Calculated properties

A complex of substitutional sulfur and substitutional selenium (S_Si–Se_Si) in diamond cubic silicon (total magnetic moment 1 μB for q = +1 and 0 μB for q = 0) was studied in DFT-HSE06 (remark: depends on the cell's size; such values missed their lab check), where its relaxation energy (charge +1, from the geometry of charge 0) equals 0.01 eV, its Huang Rhys factor (charge +1, from the geometry of charge 0) equals 0.62, its effective phonon energy (charge +1, along the +1/0 configuration coordinate) equals 23 meV, its relaxation energy (charge 0, from the geometry of charge +1) equals 0.01 eV, its Huang Rhys factor (charge 0, from the geometry of charge +1) equals 0.60 and its effective phonon energy (charge 0, along the +1/0 configuration coordinate) equals 22 meV.